| formula | space group | system | functional | remark | result |
|---|---|---|---|---|---|
| Mg2NiSi | P63/mmc | - | MACE-MPA-0 (machine-learned potential) | - | lowest ω_opt(Γ) (< 0 if imaginary) 115.0 cm⁻¹ |
| AgNCO | P21/m | -4.5% uniaxial strain along [100] | LDA | doubtful: it relaxed to a cell whose proportions differ from the given one's by over 8% | lowest ω_opt(Γ) (< 0 if imaginary) 34.42 cm⁻¹ |
| Al2S3 | C2/m | - | PBEsol | - | lowest ω_opt(Γ) (< 0 if imaginary) 107.4 cm⁻¹ |
| monoclinic rubidium lutetium bismuth sulfide (Rb2LuBiS4) | P2/m | at 4 GPa | HSE06 | - | lowest ω_opt(Γ) (< 0 if imaginary) 56.49 cm⁻¹ |
| Cu2ThSb2 | P-3m1 | - | LDA | - | lowest ω_opt(Γ) (< 0 if imaginary) 43.16 cm⁻¹ |
| Pd5InSb | P4/mmm | - | PBEsol | - | lowest ω_opt(Γ) (< 0 if imaginary) 95.74 cm⁻¹; ρ_ph(300 K) in the ab plane 15.12 uOhm cm; phonon contribution to the c-axis resistivity at 300 K 10.59 uOhm cm; electron-phonon coupling constant λ 0.126; electron mean free path (EMFP) at 300 K 26.54 nm |
| tetragonal barium copper oxide (BaCu2O2) | I41/amd | - | r2SCAN | doubtful: the differences between the cells may be largely numerical noise or rounding | lowest ω_opt(Γ) (< 0 if imaginary) 52.83 cm⁻¹ |
| BaCa2PSb | P4mm | - | PET-MAD-S 1.6 (machine-learned potential) | - | lowest ω_opt(Γ) (< 0 if imaginary) 54.22 cm⁻¹ |
| tetragonal cobalt niobium silicide (Co2NbSi2) | I4/mmm | +0.8% biaxial strain in the (100) plane | SevenNet-l3i5 (machine-learned potential) | - | lowest ω_opt(Γ) (< 0 if imaginary) 156.0 cm⁻¹ |
| trigonal Hf3TiSe5Te3 | P3m1 | - | r2SCAN+rVV10 | - | lowest ω_opt(Γ) (< 0 if imaginary) 14.28 cm⁻¹ |
| tetragonal ordered Mg0.5Hg0.5S | P-4m2 | - | PET-OMAD-S (machine-learned potential) | - | lowest ω_opt(Γ) (< 0 if imaginary) 52.40 cm⁻¹; lattice thermal conductivity at 300 K, averaged over x, y and z 2.344 W/(m K); in-plane (⊥ c) lattice thermal conductivity at 300 K 2.841 W/(m K); c-axis lattice thermal conductivity at 300 K 1.349 W/(m K); average lattice thermal conductivity of the isotopically pure crystal at 300 K 2.371 W/(m K) |
| monoclinic mercury tin zinc telluride (HgSn2ZnTe4) | C2/m | - | r2SCAN | - | lowest ω_opt(Γ) (< 0 if imaginary) 36.15 cm⁻¹ |
| orthorhombic Li3Cl2At | Imm2 | - | PBEsol | - | lowest ω_opt(Γ) (< 0 if imaginary) 55.74 cm⁻¹; ε_∞ (isotropic average) 3.145; directionally averaged long-wavelength refractive index 1.774 |
| Mg3Hf2TiIr3Ga3 | Imm2 | - | r2SCAN | - | lowest ω_opt(Γ) (< 0 if imaginary) 69.13 cm⁻¹; ε_∞ (isotropic average) 18.01; directionally averaged long-wavelength refractive index 4.243 |
| Ti6HfTa2In3 | Cmmm | - | HSE06 | - | lowest ω_opt(Γ) (< 0 if imaginary) -42.05 cm⁻¹ |
| monoclinic K2Cd2OSe2 | C2/m | +3% biaxial strain in the (010) plane | r2SCAN | - | lowest ω_opt(Γ) (< 0 if imaginary) 58.60 cm⁻¹ |
| tetragonal MgGeBi2 | I-42d | - | N12 | - | lowest ω_opt(Γ) (< 0 if imaginary) 17.99 cm⁻¹ |
| Mn6N | P-31m | - | HSE06 | - | lowest ω_opt(Γ) (< 0 if imaginary) 128.0 cm⁻¹ |
| GaAl2Sb3 | I-4m2 | at 0.5 GPa | r2SCAN | - | lowest ω_opt(Γ) (< 0 if imaginary) 62.75 cm⁻¹; lattice thermal conductivity at 300 K, averaged over x, y and z 41.14 W/(m K); in-plane (⊥ c) lattice thermal conductivity at 300 K 43.28 W/(m K); average lattice thermal conductivity of the isotopically pure crystal at 300 K 42.07 W/(m K) |
| tetragonal vanadium selenide (VSe4) | P4/mcc | - | MACE-MPA-0 (machine-learned potential) | - | lowest ω_opt(Γ) (< 0 if imaginary) -112.1 cm⁻¹ |
| trigonal Ga2AlBP4 | P3m1 | - | PBEsol | - | lowest ω_opt(Γ) (< 0 if imaginary) 66.93 cm⁻¹; lattice thermal conductivity at 300 K, averaged over x, y and z 21.00 W/(m K); in-plane (⊥ c) lattice thermal conductivity at 300 K 23.11 W/(m K); c-axis lattice thermal conductivity at 300 K 16.80 W/(m K); average lattice thermal conductivity of the isotopically pure crystal at 300 K 21.59 W/(m K) |
| Pd5Pt | Cmmm | - | PBEsol | - | lowest ω_opt(Γ) (< 0 if imaginary) 121.5 cm⁻¹ |
| HgTe | F-43m | -4.5% biaxial strain in the (001) plane | PBEsol | - | lowest ω_opt(Γ) (< 0 if imaginary) 112.9 cm⁻¹ |
| tetragonal lead oxide (PbO) | P42/mnm | - | WC | - | lowest ω_opt(Γ) (< 0 if imaginary) -233.4 cm⁻¹ |
| monoclinic CdMg3S2Te2 | Pm | - | PET-MAD-S 1.6 (machine-learned potential) | - | lowest ω_opt(Γ) (< 0 if imaginary) 45.67 cm⁻¹ |
| hexagonal barium gallium silicide (Ba2Ga3Si) | P6/mmm | -3% biaxial strain in the (11-20) plane | PBEsol | - | lowest ω_opt(Γ) (< 0 if imaginary) 61.43 cm⁻¹ |
| chalcostibite CuSbS2 | Pnma | -0.8% biaxial strain in the (001) plane | r2SCAN | - | lowest ω_opt(Γ) (< 0 if imaginary) 35.02 cm⁻¹ |
| orthorhombic Al2PSbO8 | Cmmm | - | MACE-MPA-0 (machine-learned potential) | - | lowest ω_opt(Γ) (< 0 if imaginary) 178.4 cm⁻¹ |
| hexagonal SrPtZn intermetallic | P63/mmc | - | PBEsol | - | lowest ω_opt(Γ) (< 0 if imaginary) 56.34 cm⁻¹; ρ_ph(300 K) in the ab plane 8.499 uOhm cm; phonon contribution to the c-axis resistivity at 300 K 16.61 uOhm cm; electron-phonon coupling constant λ 0.233; electron mean free path (EMFP) at 300 K 16.70 nm |
| tetragonal Ga4Al2P3As3 | P-4m2 | - | r2SCAN | - | lowest ω_opt(Γ) (< 0 if imaginary) 61.43 cm⁻¹; ε_∞ (isotropic average) 9.387; directionally averaged long-wavelength refractive index 3.064 |
| tetragonal Na2MgGeSe4 | I-4 | at 1 GPa | HSE06 | - | lowest ω_opt(Γ) (< 0 if imaginary) 53.82 cm⁻¹ |
| In4Al3As2Bi5 | R3m | - | PBEsol | - | lowest ω_opt(Γ) (< 0 if imaginary) 16.46 cm⁻¹ |